DFT results

rev-vdW-DF2//r2SCAN+rVV10 run on H-terminated Si(111) surface, one H atop each top Si atom, after F substitution of 2.6 H nm⁻², removal of one surface atom as SiF2(g), cell area 1.15 nm² (remark: not checked against measurements; an upper bound) finished: removal energy (at the easiest site found, with any ligands taken from the surface) = 5.44 eV
rev-vdW-DF2//r2SCAN+rVV10 run on Si₀.₅Ge₀.₅(100)-(2×1) precovered with 1 ML H (one per dimer atom), after adsorptive uptake of 13.1 O/nm², removal of one surface atom as GeO(g), cell area 1.23 nm² (remark: not checked against measurements; a rebuilt layer, which a real surface needn't reach; an upper bound; one random arrangement of the alloy) finished: removal energy (at the easiest site found, with any ligands taken from the surface) = 3.41 eV
rev-vdW-DF2//r2SCAN+rVV10 run on initially bare Cu(100), after adsorbing 3.9 Br per nm², removal of one surface atom as Cu(g), 1.01 nm² cell (remark: not checked against measurements; an upper bound) finished: removal energy (at the easiest site found, with any ligands taken from the surface) = 3.94 eV
r2SCAN+rVV10 run on initially bare MgO(100) after substitution of 5.7 O per nm², each by 2 Br, removal of one surface atom as MgBr2(g), cell area 1.41 nm² (remark: not checked against measurements; a rebuilt layer, which a real surface needn't reach; an upper bound) finished: removal energy (at the easiest site found, with any ligands taken from the surface) = 2.50 eV
rev-vdW-DF2//r2SCAN+rVV10 run on originally adsorbate-free (101) facet of anatase TiO₂ after an uptake of 5.2 HCl per nm², removal of one surface atom as H2O(g), cell area 1.16 nm² (remark: not checked against measurements; an upper bound) finished: removal energy (at the easiest site found, with any ligands taken from the surface) = 1.36 eV
rev-vdW-DF2//r2SCAN+rVV10 run on Cl/W(110) with 4.7 Cl atoms nm⁻² adsorbed on the originally clean surface, removal of one surface atom as WCl4(g), cell area 0.85 nm² (remark: not checked against measurements; an upper bound) finished: removal energy (at the easiest site found, with any ligands taken from the surface) = 9.87 eV
HSE06//r2SCAN+rVV10 run on initially bare Ge(100), with buckled dimers (p(2×2)), after adsorbing 9.4 O per nm², removal of one surface atom as GeO(g), 1.28 nm² cell (remark: not checked against measurements; a rebuilt layer, which a real surface needn't reach; an upper bound) finished: removal energy (at the easiest site found, with any ligands taken from the surface) = 3.12 eV
RPBE//r2SCAN+rVV10 run on initially bare wurtzite ZnO(10-10), after replacing 0.7 O per nm² by 2 F each, removal of one surface atom as ZnF2(g), 1.34 nm² cell (remark: not checked against measurements; an upper bound) finished: removal energy (at the easiest site found, with any ligands taken from the surface) = 2.47 eV